Task: estimate the rev-vdW-DF2 result for AlH2I on the (110) surface of molybdenum (remark: a bond is so stretched that an adsorbate may be little more than its pieces).
Answer: minimum adsorbate–surface Al–Mo distance 2.62 Å, minimum adsorbate–surface H–Mo distance 1.84 Å, minimum adsorbate–surface I–Mo distance 2.83 Å and longest Al–H bond in the adsorbed species 1.80 Å